Computed values

## ScAl₃B₂N₆ (space group Cm)
DFT (r2SCAN) results
calculated band-gap energy: 1.88 eV

## BaSr₂Ti₃O₉ (space group P-3m1)
DFT-LDA results
calculated band-gap energy: 1.76 eV

## Pt₃GeSi (space group Cmcm), -1% biaxial strain in the (001) plane
DFT (r2SCAN) results
calculated band-gap energy: 0.00 eV

## Zn₆WO₈ (space group Fm-3m)
PBE+U results
calculated band-gap energy: 0.00 eV